DFT results

| Crystal | System | Theory | Remark | Result |
|---|---|---|---|---|
| gas-phase reaction between Al(C2H5)3 and atomic O yielding Al(CH3CH)(C2H5)2 and OH by abstraction | - | ωB97X-D3(BJ) | - | activation entropy at 298 K and 1 bar (from separated reactants, triplet path) -110.6 J/(mol K); zero-point contribution to the activation enthalpy (from separated reactants, triplet path) -13.6 kJ/mol |
| gas-phase conversion of RuH2(PF3)4 to RuHCl(PF3)4 via protonolysis by HCl with release of H2 | - | ωB97X-D3(BJ) (ωB97X-V for some structures) | - | activation entropy at 298 K and 1 bar (from separated reactants, singlet path) -134.5 J/(mol K); zero-point contribution to the activation enthalpy (from separated reactants, singlet path) 6.3 kJ/mol |
| the gas-phase ligand exchange ReF6 + SiH(CH3)3 → ReHF5 + SiF(CH3)3 | - | ωB97X-D3(BJ) | - | activation entropy at 298 K and 1 bar (from separated reactants, doublet path) -167.9 J/(mol K); zero-point contribution to the activation enthalpy (from separated reactants, doublet path) 8.3 kJ/mol |
| gas-phase conversion of Nb(CH3O)5 to Nb(NH2NH)(CH3O)4 via protonolysis by N2H4 with release of CH3OH | - | ωB97X-D3(BJ) | - | activation entropy at 298 K and 1 bar (from separated reactants, singlet path) -185.2 J/(mol K); zero-point contribution to the activation enthalpy (from separated reactants, singlet path) -4.0 kJ/mol |
| abstraction reaction IrH(CO)4 + NH2 → Ir(CO)4 + NH3 in the gas phase | - | ωB97X-D3(BJ) | - | activation entropy at 298 K and 1 bar (from separated reactants, doublet path) -125.8 J/(mol K); zero-point contribution to the activation enthalpy (from separated reactants, doublet path) 4.2 kJ/mol |
| gas-phase ligand exchange Ga(CH3)3 + Si(CH3)3(N(CH3)2) → Ga(N(CH3)2)(CH3)2 + Si(CH3)4 | - | ωB97X-D3(BJ) | - | activation entropy at 298 K and 1 bar (from separated reactants, singlet path) -240.4 J/(mol K); zero-point contribution to the activation enthalpy (from separated reactants, singlet path) 16.0 kJ/mol |
| the gas-phase silylation GeH4 + SiH2Cl2 → GeH3SiHCl2 + H2 | - | ωB97X-D3(BJ) | - | activation entropy at 298 K and 1 bar (from separated reactants, singlet path) -132.9 J/(mol K); zero-point contribution to the activation enthalpy (from separated reactants, singlet path) 0.6 kJ/mol |
| the gas-phase protolysis SiH(CH3)3 + CH3CH2OH → Si(CH3)3(OCH2CH3) + H2 | - | ωB97X-D3(BJ) | - | activation entropy at 298 K and 1 bar (from separated reactants, singlet path) -161.9 J/(mol K); zero-point contribution to the activation enthalpy (from separated reactants, singlet path) -6.0 kJ/mol |
| gas-phase reaction Al(iPr-amd)I2 → Al(CH3)I2 + CH3CH(CH3)NC(CH3)NCHCH3 | iPr-amd: N,N'-diisopropylacetamidinate | PBE0-D3(BJ) | the same calculation in ωB97M-V missed its lab check on main-group barriers; the saddle lies below the separated products; a bond opens before this saddle, over an unknown barrier | activation entropy at 298 K and 1 bar (one step) -17 J/(mol K) |
| gas-phase ligand exchange between GeH3Cl and BH3 to form GeH4 and BH2Cl | - | ωB97X-D3(BJ) | - | activation entropy at 298 K and 1 bar (from separated reactants, singlet path) -134.7 J/(mol K); zero-point contribution to the activation enthalpy (from separated reactants, singlet path) 12.9 kJ/mol |
| gas-phase oxidative addition Rh(C2H4)2(acac) + HI → RhH(C2H4)2(acac)I | acac: acetylacetonate | ωB97X-D3(BJ) | - | activation entropy at 298 K and 1 bar (from separated reactants, singlet path) -153.3 J/(mol K); zero-point contribution to the activation enthalpy (from separated reactants, singlet path) 6.2 kJ/mol |
| Cu(iPr-amd) + O → Cu(CH3CH(CH2)NC(CH3)NCH(CH3)CH3) + OH in the gas phase | iPr-amd: N,N'-diisopropylacetamidinate | ωB97X-D3(BJ) | - | activation entropy at 298 K and 1 bar (from separated reactants, triplet path) -143.5 J/(mol K); zero-point contribution to the activation enthalpy (from separated reactants, triplet path) -9.4 kJ/mol |
| gas-phase abstraction Rh(EtCp)(cod) + CH3 → Rh(cyclo[C(CH2CH2)CHCHCHCH])(cod) + CH4 | cod: 1,5-cyclooctadiene | ωB97X-D3(BJ) | - | activation entropy at 298 K and 1 bar (from separated reactants, doublet path) -144.5 J/(mol K); zero-point contribution to the activation enthalpy (from separated reactants, doublet path) -3.0 kJ/mol |
| gas-phase conversion of Hf(CH3O)I3 to Hf(CH3O)2I2 via protonolysis by CH3OH with release of HI | - | ωB97X-D3(BJ) | - | activation entropy at 298 K and 1 bar (from separated reactants, singlet path) -153.8 J/(mol K); zero-point contribution to the activation enthalpy (from separated reactants, singlet path) -12.2 kJ/mol |
| oxidative addition of CH3CH2I to Rh(hfac)(CO) in the gas phase, giving Rh(C2H5)(hfac)I(CO) | hfac: hexafluoroacetylacetonate | ωB97X-D3(BJ) | - | activation entropy at 298 K and 1 bar (from separated reactants, singlet path) -185.7 J/(mol K); zero-point contribution to the activation enthalpy (from separated reactants, singlet path) 0.2 kJ/mol |
| gas-phase ligand exchange SiF4 + Si(CH3)3(N(CH3)2) → SiF3N(CH3)2 + SiF(CH3)3 | - | ωB97X-D3(BJ) | - | activation entropy at 298 K and 1 bar (from separated reactants, singlet path) -204.2 J/(mol K); zero-point contribution to the activation enthalpy (from separated reactants, singlet path) 10.7 kJ/mol |
| the gas-phase ligand exchange WO2Cl2 + GeH4 → WH(O)2Cl + GeH3Cl | - | ωB97X-D3(BJ) | - | activation entropy at 298 K and 1 bar (from separated reactants, singlet path) -141.1 J/(mol K); zero-point contribution to the activation enthalpy (from separated reactants, singlet path) 6.3 kJ/mol |